Computed values

With PET-MAD-S 1.6 (machine-learned potential), we obtain for AgCuSn in F-43m, No. 216 a lowest optical phonon frequency at Γ (imaginary shown as negative) of 114.1 1/cm.